First-principles data

RPBE run on 4-atom zinc cluster adsorbed on θ-TaN(0001) whose next N sites are all filled by NH, lowest form found, unreacted with the surface (remark: the same calculation in r2SCAN+rVV10 missed its lab check; includes a change of depth between the clusters; a larger cell may hold a lower, longer shape; a cluster changed between flat and heaped in this method; an idealized termination) finished: energy to detach one atom as an isolated adatom = 0.35 eV
rev-vdW-DF2 run on a 4-atom Nb cluster on monolayer MoSe2, lowest form found, unreacted with the surface (remark: the same calculation in r2SCAN+rVV10 missed its lab check; the program warned about an electronic state) finished: energy to detach one atom as an isolated adatom = 2.94 eV, binding energy per atom against free atoms (positive if bound) = 4.61 eV
r2SCAN+rVV10 run on a 4-atom Re cluster on bare GaAs(110), lowest form found, unreacted with the surface (remark: this method missed its lab check; may include a change of the surface itself; an atom lies within the surface; rests on an intact structure that is metastable against reacting with the surface; the flat form isn't level) finished: energy to detach one atom as an isolated adatom = 1.66 eV